Crystal & System & Method & Remark & Ga 1s binding energy shift in the initial-state approximation, relative to the Ga mean in the pristine film [eV] & ΔE$_{B}$(Ga 1s, initial state) with respect to the same site in the defect-free cell [eV] \\
\hline
In-Ga-Zn oxide (amorphous, 3:1:2 metal atomic ratio) & Ga atom (bonded to 4 O; 3.54 Å from the defect) at an O vacancy holding two H (charge +2; as one H on metal and a hydroxyl; the missing O was bonded to 4 In; nearest metals In at 2.1 Å, In at 2.3 Å, In at 2.3 Å, In at 2.6 Å and Ga at 3.5 Å) & r2SCAN & not checked against measurements; a learned potential made the glass; without the cell's charged background, about 0.2 eV higher per unit of positive charge; with the core hole its sign may differ & 0.50 & 0.19 \\